- hexagonal Ti<sub>4</sub>InC<sub>2</sub>Se [P-6m2, hexagonal]: r2SCAN ε<sub>1</sub> at 633 nm 4.1, absorptive part ε<sub>2</sub> of the complex permittivity for 633 nm light 19
- monoclinic Ba<sub>2</sub>SrYS<sub>4</sub> [P2/m, monoclinic]: r2SCAN+rVV10 mean Bader charge on barium atoms 1.33 e, mean Bader charge on strontium atoms 1.48 e, mean Bader charge on yttrium atoms 1.95 e, mean Bader charge on sulfur atoms -1.52 e
- V2OF5 [C2]: r2SCAN+U shifted to the HSE06 gap long-wavelength index of refraction 1.83, high-frequency dielectric constant ε<sub>∞</sub> 3.35, index of refraction at 589 nm 1.95, long-wavelength refractive-index anisotropy 0.312, birefringence (λ = 589 nm) 0.408, Abbe number 6.8
- hexagonal LaCuGa [P6<sub>3</sub>/mmc, hexagonal]: r2SCAN bare plasma frequency ω<sub>pl</sub> 3.70 eV, root mean square (RMS) electron velocity on the Fermi surface 3.87 ×10⁵ m/s, product of electrical resistivity ρ and carrier mean free path λ 16.2 ×10⁻¹⁶ Ω m², minimum unscreened plasma frequency 3.42 eV, maximum plasma frequency 3.83 eV, product of resistivity and electron mean free path along the most favourable axis 15.7 ×10⁻¹⁶ Ω m²
- Ti4Co3Ir [R-3m]: r2SCAN density of states at the Fermi level with spin-orbit coupling 0.67 per eV per atom, binding energy per atom relative to free atoms (SOC included) 5.44 eV atom⁻¹
- CsAuBr2Cl [I4/mmm]: r2SCAN+rVV10 splitting of the top two valence bands 0.87 eV
- orthorhombic (H<sub>3</sub>O)LiSO<sub>4</sub> [Pna2<sub>1</sub>, orthorhombic]: r2SCAN first-neighbor distance r(H–O) 1.01 Å, first-neighbor distance r(S–O) 1.46 Å, first-neighbor distance r(Li–O) 1.91 Å
- trigonal AcPdRuO<sub>6</sub> [P-31c, trigonal]: r2SCAN number of electrons in occupied 4d states per Pd atom 7.8, occupied Pd 4d band center relative to the valence band maximum -3.93 eV, number of electrons in occupied 6d states per Ac atom 0.9, occupied Ac 6d band center relative to the valence band maximum -3.55 eV, number of electrons in occupied 5f states per Ac atom 0.4, occupied Ac 5f band center relative to the valence band maximum -2.90 eV
- tetragonal LiCaPdF<sub>6</sub> [P4<sub>2</sub>nm, tetragonal]: r2SCAN width of the fully spin-polarized energy window below the VBM 1.00 eV, opposite-spin conduction band edge above the CBM 0.55 eV
- hexagonal ZrPdCuAl [P6<sub>3</sub>mc, hexagonal]: r2SCAN number of electrons in occupied 3p states per Al atom 2.5, barycentre of the filled part of the Al 3p band referenced to the Fermi energy -2.92 eV
- trigonal Cs<sub>3</sub>NaCr<sub>2</sub>O<sub>8</sub> [P-3m1, trigonal]: HSE06 theoretical smallest direct gap 4.49 eV, bandgap calculated with spin–orbit coupling (SOC) 4.49 eV
- tetragonal Cs<sub>5</sub>AsP<sub>4</sub>Se<sub>12</sub> [P4<sub>2</sub>/m, tetragonal]: r2SCAN+rVV10 shifted to the HSE06 gap theoretical blueshift of the absorption onset from the bandgap 0.35 eV, E<sub>onset</sub> (direct absorption, α = 10/μm) 3.06 eV, direct contribution to the absorption coefficient at 589 nm 0.00 per μm, ideal solar cell efficiency for a 0.5 μm thick absorber with direct absorption only 8.1 %
- rhombohedral Li<sub>3</sub>Ni<sub>3</sub>IO<sub>8</sub> [R-3m, rhombohedral]: r2SCAN+U Ni quadrupolar coupling magnitude 44.0 MHz, highest nuclear quadrupole resonance frequency of nickel 22.0 MHz, electric field gradient (EFG) V<sub>zz</sub> at iodine nuclei 2.27 ×10²¹ V/m², EFG asymmetry (I) 0.00, I quadrupolar coupling magnitude 37.8 MHz, highest nuclear quadrupole resonance frequency of iodine 11.3 MHz
- CaAc2CoO6 [P21/c]: r2SCAN+U volume 13.3 A^3/atom
- cubic CsK<sub>2</sub>Bi [Fm-3m, cubic]: r2SCAN+rVV10 Bader volume averaged over Cs sites 41.6 Å^3, Bader volume averaged over K sites 24.1 Å^3, Bader volume averaged over Bi sites 74.2 Å^3
- monoclinic AgCuSe [Cm, monoclinic]: HSE06 theoretical smallest direct gap 1.01 eV, bandgap calculated with spin–orbit coupling (SOC) 0.95 eV